DFT results

At the HISS level, MnMg3O4 in Cmmm (remark: not the ground state) shows a largest spin moment on one atom of 4.435 μB.
According to DFT-r2SCAN, HfZrGa2 in C2 (-4.5% biaxial strain in the (100) plane, other dimensions held) has a density of states within about 0.4 eV of the Fermi level of 0.509 states/eV per atom, an energy relative to the unstrained cell of 82.62 meV/atom and a mean in-plane stress, positive in tension of -17.04 GPa.
According to TASK, CdAl4Sb4Se in R3m (+2.4% uniaxial strain along [11-20], other dimensions held) has an electron effective mass of 0.20 m_e.
According to LDA (VWN), A15 V3Si in Pm-3n (+1.5% uniaxial deformation along [111]) has a density of states within about 0.2 eV of the Fermi level of 1.525 states/eV per atom.
At the DSH level, PbZrSr2O6 in C2/m shows a computed smallest direct gap of 5.031 eV.
According to DFT-PBEsol, AlCu3Y2 in R-3m has a volume of 17 Å³/atom.
At the DFT-PBEsol level, In8IrCu3 in Pm-3m shows a bulk modulus of 80 GPa.
At the WC level, BiCdKBr6 in P312 shows a formation energy of -1.3 eV/atom.
At the DFT-r2SCAN level, ordered Sn0.125Ge0.875Se0.125Te0.875 in Cm shows an electron effective mass of 0.28 m_e.
At the DFT-r2SCAN level, Gd2CN2O2 in P-3m1 (under biaxial strain of -0.75% in the (0001) plane) (remark: doubtful) shows an electron effective mass of 3.33 m_e.
At the DFT-PBEsol level, SnLa2SrO6 in R-3 shows a formation energy of -2.8 eV/atom.
According to r2SCAN+rVV10, ordered MoTiS1.5Te2.5 in P3m1 has a density of 6.049 g/cm³, a mean distance to the nearest neighbour of 2.592 Å, a lattice constant a of 3.475 Å and a lattice constant c of 26.83 Å.
According to DFT-HSE06, Cs4Ag2AsSb in Amm2 has a lattice constant a of 6.767 Å, a lattice constant b of 11.46 Å, a lattice constant c of 8.361 Å, a density of 4.836 g/cm³ and a mean distance to the nearest neighbour of 3.195 Å.
At the TPSS level, ordered Ba0.25Sr0.5Ca0.25S in Cmmm (under biaxial strain of -3% in the (001) plane) shows a computed band gap of 2.2 eV.
At the rVV10 level, K4Na2SbBi in P-6m2 (-3.6% uniaxial strain along [1-100], other dimensions held) (remark: doubtful: the gap is so narrow that the bands may be crossed or inverted) shows a computed smallest direct gap of 0.062 eV.
At the DFT-r2SCAN level, ordered AlAs0.75Sb0.25 in R3m (+2% uniaxial deformation along [0001], cell otherwise fixed) shows an electron effective mass of 0.33 m_e.